Calculated properties

When monoclinic Ge4N4SO (space group Cm) is calculated with optB88-vdW (remark: doubtful: it includes the strain energy of another functional's geometry), the excess enthalpy over a mechanical mixture of Cmc21 Ge2N2O and Cmc21 Ge2N2S is 5.226 meV atom⁻¹.